Computed values

Within r²SCAN, La3Ag7Si4 (C2/m) is found to have an average volume per atom of 20.6 Å3/atom.